We ran r²SCAN+rVV10//rev-vdW-DF2 on the reaction Al(CH3)3* → Al(CH3)2* + CH3* on Rh(111) precovered with 3.0 CH3 per nm² (1.01 nm² cell) (remark: the same calculation in rev-vdW-DF2 missed its lab check on clean surfaces' barriers; the layer rearranges into a higher form than its reference, and a lower one may exist; the search may have missed a lower arrangement of the layer; only an estimate, as no saddle converged; the slab's lower magnetic state isn't used) and found that its reaction barrier measured from the adsorbed reactant is 0.29 eV, its transition-state energy relative to the gas-phase reactant is -2.09 eV and its ΔETS relative to the clean surface (gas-phase reference for both) is 0.55 eV.
We ran harmonic transition-state theory on r²SCAN+rVV10//rev-vdW-DF2 on the surface reaction CH2NH2_ads → CH2_ads + NH2_ads on tetragonal WSi2(112), Si termination (remark: the same calculation in rev-vdW-DF2 missed its lab check on barriers) and found that its lg(k_fwd/s⁻¹) at 200 °C is 3.0, its lg(k_fwd/s⁻¹) at 300 °C is 4.7 and its lg(k_fwd/s⁻¹) at 400 °C is 6.0.
When a C atom (bonded to 3 H and N; one of 2 alike) of gaseous 1,3-dimethylimidazol-2-ylidene (IMe) (isolated gas-phase molecule) is calculated with RPBE ΔSCF on r²SCAN+rVV10 geometries, the C 1s core-electron binding energy (CEBE) relative to vacuum after calibration to a single measured line is 291.67 eV and the ΔBE(C 1s) vs. gas-phase CH4 (reference C bonded to 4 H) is 0.83 eV.
We ran rev-vdW-DF2//r²SCAN+rVV10 on the reaction N-AlMe(OiPr)* + H → N-AlMe* + iPrOH (ligand's removal by a hydrogen atom; following N-H* + AlMe2(OiPr) → N-AlMe(OiPr)* + CH4; the grafted Al is bonded to one N and one NH2 of the surface) on AlN(10-10) surface terminated by one NH2 per top-layer Al and one H per top-layer N (0.93 nm² surface cell) (remark: not checked against measurements) and found that its pre-reaction adsorption energy, negative when bound is -0.34 eV, its reaction energy after desorption of the gaseous product, relative to the separated reactants is 0.43 eV, its reaction energy excluding product desorption (separated reactants to adsorbed products) is 0.07 eV and its product desorption energy is 0.36 eV.
When solid Ru(C5H3BrI)(C5H5) (C5H3BrI has SMILES Brc1c[cH-]cc1I) (molecular crystal, space group P212121, 4 formula units per primitive cell, hypothetical packing copied from the Fe analogue) is calculated with PBE0-D4//rev-vdW-DF2 (remark: the same calculation in rev-vdW-DF2 missed its lab check on differences between like compounds; melting and decomposition are ignored; this method overstates metal-organics' vapor pressures, on average over tenfold), the log10 VP (Pa, 25 °C) is -0.4, the log10 VP (Pa, 50 °C) is 0.9, the log10 VP (Pa, 100 °C) is 2.9, the log10 VP (Pa, 150 °C) is 4.5 and the temperature giving 1 Torr saturation vapor pressure over the solid is 351 K.
When splitting of Si(CH3)3* into co-products Si(CH3)2* and CH3* on the (111) face of copper is calculated with RPBE//rev-vdW-DF2 (remark: not checked against measurements), the reaction energy with each species adsorbed separately is 0.92 eV.
When a C atom (in C6H15HfN2; bonded to 3 H and C; C-C 1.53 Å) of the adsorbed product of the step O-Hf(NEtMe)3* → O-Hf(NEtMe)(NMeCHMe)* + HNEtMe (earlier: Hf(NEtMe)4 binds at O-H and loses NEtMe as HNEtMe) on hydroxylated m-HfO2(-111) slab with 2.3 singly coordinated and 2.3 bridge-bonded OH groups per nm² of surface (at a coverage of 0.76/nm²) is calculated with r²SCAN ΔSCF on r²SCAN+rVV10 geometries (remark: its lab check passed, but had no case like this; the product may have lower forms), the C 1s binding energy (referenced to the vacuum level of the adsorbate-free surface, calibrated to one measured line) is 290.43 eV.
When H2O adsorbed on a full inhibitor layer of aniline (bound by aniline + OH* → C6H6N* + H2O; 3.6 per nm²) on native oxide of Co metal (wurtzite CoO(0001) model, 5.7 bridging OH groups per nm²) (1.40 nm² supercell) is calculated with transition-state theory on r²SCAN+rVV10 (remark: this method missed its lab check on layers' densities and losses; includes a rearrangement of the surface), the Arrhenius desorption activation energy of the intact molecule at 250 °C is 0.83 eV, the log10 A (s⁻¹), molecular desorption, 250 °C is 17.1, the log10[k_des,mol (s⁻¹)] at 150 °C is 7.2, the log10[k_des,mol (s⁻¹)] at 250 °C is 9.1, the log10[k_des,mol (s⁻¹)] at 350 °C is 10.3 and the log10[k_des,mol (s⁻¹)] at 450 °C is 11.2.
When the gas-phase reaction [Ga(OMe)3]2 → 2 Ga(OMe)3 is calculated with ωB97M(2)//PBE0-D3(BJ) (remark: not checked against measurements), the dissociation enthalpy ΔH at 298 K is 204.0 kJ mol⁻¹.
When a surface In atom (bonded to 6 O; 0.8 Å below the surface's top heavy atom) of clean In2O3(111) (bixbyite, space group Ia-3) is calculated with PBEsol ΔSCF on r²SCAN+rVV10 geometries, the In 3d5/2 binding energy shift relative to the substrate peak is -0.44 eV.
We ran HSE06 on r²SCAN geometries on an O atom (bonded to 3 Ga; 3.91 Å from the defect) at an O vacancy holding two H (charge 0; as two H on metals; the missing O was bonded to 3 Ga; nearest metals Ga at 1.6 Å, Ga at 2.2 Å, Ga at 3.1 Å, Zn at 3.2 Å and Ga at 3.3 Å) in gallium zinc oxide (amorphous, 2 Ga per 1 Zn) (remark: such values missed their lab check; a learned potential made the glass) and found that its ¹⁷O C_Q is 6.10 MHz.
When an S atom (bonded to H and C, and to Al of the surface) of intact adsorbed MeSH on bare α-Al2O3(0001) (coverage 0.73 per nm²) is calculated with r²SCAN ΔSCF on r²SCAN+rVV10 geometries (remark: its lab check passed, but had no case like this), the S 2p3/2 binding energy (referenced to the vacuum level of the adsorbate-free surface, calibrated to one measured line) is 170.16 eV.
We ran HISS on a B interstitial defect in zinc-blende Si0.5Ge0.5 (No. 216) (ordered alloy, total magnetic moment 1 μB for q = 0 and 0 μB for q = -1, metastable configuration for q = 0) (remark: one charge is never the lowest (negative U); this method missed its lab check) and found that its charge-state transition level (-1/0) referenced to the VBM is 0.72 eV and its charge-state transition level (-1/0) under the CBM is 0.63 eV.
When a Co atom (bonded to 6 O) of gaseous tris(acetylacetonato)cobalt (Co(acac)3) (isolated gas-phase molecule) is calculated with r²SCAN+rVV10, the r(Co-O) is 1.88 angstrom.
We ran HSE06 (partly with r²SCAN force constants) + T-matrix and Boltzmann transport on Sb on Zn's site in ZnInGaO4 (R3m) (ordered model, charge +3, no free-carrier scattering, 1e20 defects/cm³, 300 K, relaxation-time approximation) (remark: the same calculation in r2SCAN missed its lab check on dopants that give free carriers; the defect's scattering is probably a little low; the real, disordered material conducts heat much less well) and found that its frequency below which phonons carry 50% of the heat is 1.3 THz and its phonon MFP at 50% thermal conductivity accumulation is 240 nm.
We ran transition-state theory on r²SCAN+rVV10 on a single Cu adatom on W(110), with half a layer of O in threefold hollows (2×1) (remark: this method missed its lab check on barriers) and found that its rate constant k_hop(25 °C) per path, second easiest direction is 3.5e-16 s⁻¹, its rate constant k_hop(100 °C) per path, second easiest direction is 1.3e-10 s⁻¹, its rate constant k_hop(250 °C) per path, second easiest direction is 0.00028 s⁻¹ and its rate constant k_hop(400 °C) per path, second easiest direction is 0.90 s⁻¹.